TaS2 (space group C2/m) | r2SCAN+rVV10 | charge-current spin polarization P_j (majority spin positive) 0.0 % | root-mean-square band velocity at E_F 3.46 10⁵ m/s | minimum plasma frequency over all directions 0.84 eV | resistivity × mean free path (ρλ) 37.3 10⁻¹⁶ Ω m² | best-axis ρλ product 18.5 10⁻¹⁶ Ω m² | resistivity × electron MFP, worst axis 195.8 10⁻¹⁶ Ω m²
TaNb2Te2 (space group I4/mmm, no. 139) | r2SCAN+rVV10 | charge-current spin polarization P_j (majority spin positive) 0.0 % | root-mean-square band velocity at E_F 5.73 10⁵ m/s | minimum plasma frequency over all directions 1.66 eV | resistivity × mean free path (ρλ) 17.6 10⁻¹⁶ Ω m² | best-axis ρλ product 12.6 10⁻¹⁶ Ω m² | resistivity × electron MFP, worst axis 83.7 10⁻¹⁶ Ω m²
Re2Cu8Al5 (space group I4/mmm) | r2SCAN+rVV10 | charge-current spin polarization P_j (majority spin positive) 0.0 % | root-mean-square band velocity at E_F 7.58 10⁵ m/s | minimum plasma frequency over all directions 1.95 eV | resistivity × mean free path (ρλ) 13.2 10⁻¹⁶ Ω m² | best-axis ρλ product 9.3 10⁻¹⁶ Ω m² | resistivity × electron MFP, worst axis 81.9 10⁻¹⁶ Ω m²
Zr2BS MAX phase | r2SCAN | charge-current spin polarization P_j (majority spin positive) 0.0 % | minimum plasma frequency over all directions 1.67 eV | max. eigenvalue of the ω_p tensor 4.86 eV | resistivity × mean free path (ρλ) 15.5 10⁻¹⁶ Ω m² | best-axis ρλ product 10.9 10⁻¹⁶ Ω m² | resistivity × electron MFP, worst axis 93.7 10⁻¹⁶ Ω m²
Y2Tl2C (space group P-3m1, no. 164) | r2SCAN+rVV10 | charge-current spin polarization P_j (majority spin positive) 0.0 % | root-mean-square band velocity at E_F 5.42 10⁵ m/s | minimum plasma frequency over all directions 1.81 eV | resistivity × mean free path (ρλ) 19.3 10⁻¹⁶ Ω m² | best-axis ρλ product 14.7 10⁻¹⁶ Ω m² | resistivity × electron MFP, worst axis 53.0 10⁻¹⁶ Ω m²
Ca2Pd2H5 (space group P4/mmm, no. 123) | r2SCAN+rVV10 | charge-current spin polarization P_j (majority spin positive) 0.0 % | root-mean-square band velocity at E_F 8.12 10⁵ m/s | minimum plasma frequency over all directions 2.84 eV | resistivity × mean free path (ρλ) 17.8 10⁻¹⁶ Ω m² | best-axis ρλ product 14.6 10⁻¹⁶ Ω m² | resistivity × electron MFP, worst axis 31.4 10⁻¹⁶ Ω m²
Zr8Nb2Sb7 (space group P-31m, no. 162) | PBEsol | charge-current spin polarization P_j (majority spin positive) 0.0 %
La2RuCuH2 (space group R3m) | r2SCAN | charge-current spin polarization P_j (majority spin positive) 0.0 % | minimum plasma frequency over all directions 2.37 eV | max. eigenvalue of the ω_p tensor 2.74 eV | resistivity × mean free path (ρλ) 29.7 10⁻¹⁶ Ω m² | best-axis ρλ product 24.6 10⁻¹⁶ Ω m² | resistivity × electron MFP, worst axis 33.2 10⁻¹⁶ Ω m²
Ta5Ge3 (space group I4/mcm, no. 140) | r2SCAN | charge-current spin polarization P_j (majority spin positive) 0.0 % | minimum plasma frequency over all directions 2.27 eV | max. eigenvalue of the ω_p tensor 2.87 eV | resistivity × mean free path (ρλ) 27.5 10⁻¹⁶ Ω m² | best-axis ρλ product 23.7 10⁻¹⁶ Ω m² | resistivity × electron MFP, worst axis 29.9 10⁻¹⁶ Ω m²
Lu2Ni2Pb (space group I41/amd, no. 141) | r2SCAN+rVV10 | charge-current spin polarization P_j (majority spin positive) 0.0 % | root-mean-square band velocity at E_F 5.48 10⁵ m/s | minimum plasma frequency over all directions 2.10 eV | resistivity × mean free path (ρλ) 13.6 10⁻¹⁶ Ω m² | best-axis ρλ product 10.0 10⁻¹⁶ Ω m² | resistivity × electron MFP, worst axis 47.3 10⁻¹⁶ Ω m²
PrRh3Si2 (space group Imma, no. 74) | r2SCAN+rVV10 | charge-current spin polarization P_j (majority spin positive) 0.0 % | root-mean-square band velocity at E_F 5.65 10⁵ m/s | minimum plasma frequency over all directions 2.22 eV | resistivity × mean free path (ρλ) 35.5 10⁻¹⁶ Ω m² | best-axis ρλ product 22.4 10⁻¹⁶ Ω m² | resistivity × electron MFP, worst axis 52.2 10⁻¹⁶ Ω m²
KCu4S3 (space group Cmcm, no. 63) | PBE | charge-current spin polarization P_j (majority spin positive) 0.0 % | ω_p,max/ω_p,mid 3.7
Th3Cd2C (space group Pmmm, no. 47) | r2SCAN | charge-current spin polarization P_j (majority spin positive) 0.0 % | minimum plasma frequency over all directions 2.47 eV | max. eigenvalue of the ω_p tensor 3.84 eV | resistivity × mean free path (ρλ) 19.3 10⁻¹⁶ Ω m² | best-axis ρλ product 13.1 10⁻¹⁶ Ω m² | resistivity × electron MFP, worst axis 26.5 10⁻¹⁶ Ω m²
LuNiIrB (space group P3212, no. 153) | r2SCAN | charge-current spin polarization P_j (majority spin positive) 0.0 % | minimum plasma frequency over all directions 1.64 eV | max. eigenvalue of the ω_p tensor 2.60 eV | resistivity × mean free path (ρλ) 31.4 10⁻¹⁶ Ω m² | best-axis ρλ product 18.4 10⁻¹⁶ Ω m² | resistivity × electron MFP, worst axis 48.5 10⁻¹⁶ Ω m²
Pr2Pt8B (space group Amm2, no. 38) | r2SCAN+rVV10 | charge-current spin polarization P_j (majority spin positive) 0.0 % | root-mean-square band velocity at E_F 4.66 10⁵ m/s | minimum plasma frequency over all directions 2.59 eV | resistivity × mean free path (ρλ) 20.2 10⁻¹⁶ Ω m² | best-axis ρλ product 12.6 10⁻¹⁶ Ω m² | resistivity × electron MFP, worst axis 35.3 10⁻¹⁶ Ω m²
Ca3Pt2AuAs3 (space group P-6m2, no. 187) | PBEsol | charge-current spin polarization P_j (majority spin positive) 0.0 % | plasma frequency anisotropy (ω_p,max − ω_p,min) 3.99 eV
Nb3CP2 (space group P63/mmc, no. 194) | r2SCAN+rVV10 | charge-current spin polarization P_j (majority spin positive) 0.0 % | root-mean-square band velocity at E_F 5.34 10⁵ m/s | minimum plasma frequency over all directions 3.64 eV | resistivity × mean free path (ρλ) 19.5 10⁻¹⁶ Ω m² | best-axis ρλ product 18.5 10⁻¹⁶ Ω m² | resistivity × electron MFP, worst axis 21.7 10⁻¹⁶ Ω m²
CaCu (space group Cmcm) | r2SCAN | charge-current spin polarization P_j (majority spin positive) 0.0 %
Hg24Pb17Se11 (space group Cm) | r2SCAN | charge-current spin polarization P_j (majority spin positive) 0.0 % | max. eigenvalue of the ω_p tensor 4.04 eV | resistivity × mean free path (ρλ) 38.9 10⁻¹⁶ Ω m² | best-axis ρλ product 25.8 10⁻¹⁶ Ω m² | root-mean-square band velocity at E_F 7.48 10⁵ m/s
Li2IrPt (space group P-6m2) | r2SCAN+rVV10 | charge-current spin polarization P_j (majority spin positive) 0.0 % | root-mean-square band velocity at E_F 7.11 10⁵ m/s | minimum plasma frequency over all directions 1.02 eV | resistivity × mean free path (ρλ) 8.9 10⁻¹⁶ Ω m² | best-axis ρλ product 6.0 10⁻¹⁶ Ω m² | resistivity × electron MFP, worst axis 168.5 10⁻¹⁶ Ω m²
CaPtCd (space group Pnma, no. 62) | r2SCAN | charge-current spin polarization P_j (majority spin positive) 0.0 % | minimum plasma frequency over all directions 4.24 eV | max. eigenvalue of the ω_p tensor 4.55 eV | resistivity × mean free path (ρλ) 17.9 10⁻¹⁶ Ω m² | best-axis ρλ product 17.2 10⁻¹⁶ Ω m² | resistivity × electron MFP, worst axis 19.5 10⁻¹⁶ Ω m²
Ti5AlSb2 (space group I4/mcm, no. 140) | r2SCAN | charge-current spin polarization P_j (majority spin positive) 0.0 % | minimum plasma frequency over all directions 1.73 eV | max. eigenvalue of the ω_p tensor 3.18 eV | resistivity × mean free path (ρλ) 23.5 10⁻¹⁶ Ω m² | best-axis ρλ product 13.6 10⁻¹⁶ Ω m² | resistivity × electron MFP, worst axis 36.9 10⁻¹⁶ Ω m²
LuZn3 (space group Pnma) | r2SCAN | charge-current spin polarization P_j (majority spin positive) 0.0 % | minimum plasma frequency over all directions 3.36 eV | max. eigenvalue of the ω_p tensor 4.83 eV | resistivity × mean free path (ρλ) 16.7 10⁻¹⁶ Ω m² | best-axis ρλ product 12.6 10⁻¹⁶ Ω m² | resistivity × electron MFP, worst axis 25.3 10⁻¹⁶ Ω m²
Cu3Zr5Te12 (space group P2/m, no. 10) | r2SCAN | charge-current spin polarization P_j (majority spin positive) 0.0 % | minimum plasma frequency over all directions 0.74 eV | max. eigenvalue of the ω_p tensor 1.98 eV | resistivity × mean free path (ρλ) 97.2 10⁻¹⁶ Ω m² | best-axis ρλ product 44.5 10⁻¹⁶ Ω m² | resistivity × electron MFP, worst axis 282.4 10⁻¹⁶ Ω m²
ScRu2 (space group P63/mmc, no. 194) | r2SCAN+rVV10 | charge-current spin polarization P_j (majority spin positive) 0.0 % | root-mean-square band velocity at E_F 3.17 10⁵ m/s | minimum plasma frequency over all directions 3.54 eV | resistivity × mean free path (ρλ) 10.3 10⁻¹⁶ Ω m² | best-axis ρλ product 6.6 10⁻¹⁶ Ω m² | resistivity × electron MFP, worst axis 14.4 10⁻¹⁶ Ω m²
LiZr3SbTe3 (space group P21/m, no. 11) | r2SCAN+rVV10 | charge-current spin polarization P_j (majority spin positive) 0.0 % | root-mean-square band velocity at E_F 2.73 10⁵ m/s | minimum plasma frequency over all directions 1.22 eV | resistivity × mean free path (ρλ) 84.7 10⁻¹⁶ Ω m² | best-axis ρλ product 75.2 10⁻¹⁶ Ω m² | resistivity × electron MFP, worst axis 90.9 10⁻¹⁶ Ω m²
NdPt2Ge2 (space group I4/mmm, no. 139) | r2SCAN+rVV10 | charge-current spin polarization P_j (majority spin positive) 0.0 % | root-mean-square band velocity at E_F 6.07 10⁵ m/s | minimum plasma frequency over all directions 4.73 eV | resistivity × mean free path (ρλ) 11.9 10⁻¹⁶ Ω m² | best-axis ρλ product 9.4 10⁻¹⁶ Ω m² | resistivity × electron MFP, worst axis 13.7 10⁻¹⁶ Ω m²
BaGa2H2 (space group P-3m1, no. 164) | r2SCAN+rVV10 | charge-current spin polarization P_j (majority spin positive) 0.0 % | root-mean-square band velocity at E_F 5.31 10⁵ m/s | minimum plasma frequency over all directions 1.06 eV | resistivity × mean free path (ρλ) 168.1 10⁻¹⁶ Ω m² | best-axis ρλ product 152.9 10⁻¹⁶ Ω m² | resistivity × electron MFP, worst axis 209.7 10⁻¹⁶ Ω m²
V2Ni2Al (space group I4/mmm, no. 139) | PBE | charge-current spin polarization P_j (majority spin positive) -6 %
CuAg3Al9 (space group I4mm, no. 107) | r2SCAN+rVV10 | charge-current spin polarization P_j (majority spin positive) 0.0 % | root-mean-square band velocity at E_F 9.83 10⁵ m/s | minimum plasma frequency over all directions 4.33 eV | resistivity × mean free path (ρλ) 10.6 10⁻¹⁶ Ω m² | best-axis ρλ product 8.3 10⁻¹⁶ Ω m² | resistivity × electron MFP, worst axis 23.8 10⁻¹⁶ Ω m²
Nb2MoAsTe3 (space group P21/m, no. 11) | r2SCAN+rVV10 | charge-current spin polarization P_j (majority spin positive) 0.0 % | root-mean-square band velocity at E_F 2.59 10⁵ m/s | minimum plasma frequency over all directions 1.59 eV | resistivity × mean free path (ρλ) 38.7 10⁻¹⁶ Ω m² | best-axis ρλ product 25.7 10⁻¹⁶ Ω m² | resistivity × electron MFP, worst axis 54.7 10⁻¹⁶ Ω m²
LiLaGe2 (space group Pnma) | r2SCAN | charge-current spin polarization P_j (majority spin positive) 0.0 % | minimum plasma frequency over all directions 1.55 eV | max. eigenvalue of the ω_p tensor 2.64 eV | resistivity × mean free path (ρλ) 47.2 10⁻¹⁶ Ω m² | best-axis ρλ product 30.7 10⁻¹⁶ Ω m² | resistivity × electron MFP, worst axis 72.3 10⁻¹⁶ Ω m²